Formula & Space group & System & Theory & Remark & Result \\
\hline
an interstitial N2 molecule in amorphous In-Ga-Zn oxide (In:Ga:Zn = 5:1:6) & - & at a site beside a void where it rests at charge 0 as an N2 molecule, with N bonded to Zn at 2.42 Å, and N bonded to Zn at 2.36 Å, Fermi level at the conduction band minimum, against N2 gas & HSE06 (relaxed in HSE06) & a learned potential made the glass; not checked against measurements; without dispersion; one site in one model; includes a lasting rearrangement of the glass & formation energy (charge 0) 1.90 eV \\
Cu & Fm-3m & H adatom on the (111) surface, fcc-hollow H, 3-fold coordinated by terrace Cu in the middle of a terrace 12.4 Å across, non-reconstructed (557) slab with close-packed A-type edges (square microfacets), 7.6 Å of step per adsorbate & PBEsol & - & height above the unrelaxed terrace 0.93 Å; shortest H-Cu distance 1.72 Å \\